| Formula | Space group | System | Method | Result |
|---|---|---|---|---|
| rhombohedral ordered CdSe0.2Te0.8 | R3m, #160 | - | PET-OMat-S (machine-learned potential) | lowest optical phonon frequency at Γ (imaginary shown as negative) 21.13 cm-1 |
| monoclinic AgBSe2 | Cc, #9 | pressurized to 2 GPa | PET-MAD-S 1.6 (machine-learned potential) | lowest optical phonon frequency at Γ (imaginary shown as negative) 26.48 cm-1 |
| Ti2PdZn | I4/mmm | - | PET-OMat-S (machine-learned potential) | lowest optical phonon frequency at Γ (imaginary shown as negative) 133.7 cm-1 |
| trigonal Sn2PtS3Se3 | P3m1, #156 | -1.2% strain applied along the [0001] axis | rVV10 | lowest optical phonon frequency at Γ (imaginary shown as negative) 24.18 cm-1 |
| rhombohedral In3Al2P2Sb3 | R3m, #160 | keeping the In3Ga2P2Sb3 lattice | r2SCAN meta-GGA | lowest optical phonon frequency at Γ (imaginary shown as negative) 29.27 cm-1 |
| KTlS | P3m1 | - | PET-OMat-S (machine-learned potential) | lowest optical phonon frequency at Γ (imaginary shown as negative) 76.97 cm-1 |
| triclinic Si4S7O | P1, #1 | - | r2SCAN meta-GGA | lowest optical phonon frequency at Γ (imaginary shown as negative) 60.17 cm-1 |
| tetragonal CaCuO2 | P4/mmm, #123 | +0.75% strain applied along the [110] axis | DFT (PBEsol) | lowest optical phonon frequency at Γ (imaginary shown as negative) 115.6 cm-1 |
| monoclinic TaNbAsSb | Pc, #7 | - | DFT (PBEsol) | lowest optical phonon frequency at Γ (imaginary shown as negative) 81.00 cm-1 |
| tetragonal Li2PbGeSe4 | I-42m, #121 | - | DFT (PBEsol) | lowest optical phonon frequency at Γ (imaginary shown as negative) 16.61 cm-1; average high-frequency dielectric constant 9.998; directionally averaged long-wavelength refractive index 3.162; birefringence (n_e − n_o) 0.052 |
| tetragonal Au2CdGeTe4 | I-42m, #121 | keeping the Au2CdSiTe4 lattice | DFT (PBEsol) | lowest optical phonon frequency at Γ (imaginary shown as negative) 11.11 cm-1 |
| orthorhombic ZrCu2Ni2Ga | Imm2, #44 | - | r2SCAN meta-GGA | lowest optical phonon frequency at Γ (imaginary shown as negative) 74.15 cm-1 |